Within r²SCAN+rVV10 on rev-vdW-DF2 geometries, an ordered monolayer of the carboxylic acid C9H18O2 (R-COOH → RCOO* + ½ H2, R = octyl) on pristine Cu(110) (4.46 molecules per nm², 2 per cell) (remark: not checked against measurements; a thicker slab binds a little more weakly) is found to have a per-molecule reaction energy ΔE_r (from the uncoated surface and gaseous reactant, ΔE_r < 0 favorable) of -2.02 eV.